First-principles data

At the RPBE-D3//r²SCAN+rVV10 level, tBuNH2 adsorbed on α-cristobalite SiO2(101) with 4.9 single silanols per nm² (coverage 0.61 per nm², intact) (remark: the same calculation in r2SCAN+rVV10 missed its lab check) shows an adsorption energy (negative if bound) of -0.94 eV.